Calculated properties

LaNiCuGa (R3m), (11-20) surface, 6.3 Å film by MS-B86bl -> density of states within about 0.2 eV of the Fermi level 0.780 states/eV per atom